Calculated properties

r2SCAN meta-GGA predicts that the F-43m AlSb host with carbon incorporated at 3.12% of the antimony lattice positions (5.4×10²⁰ cm⁻³) (ordered array of neutral impurities with -43m local symmetry, at the pure host's r2SCAN+rVV10 lattice parameters) (remark: not checked against measurements) has a mean nearest-neighbor distance of C of 2.046 Å, a displacement of C from the lattice site of 0.00 Å and a mean nearest-neighbor distance of the replaced atom in the undoped host of 2.667 Å.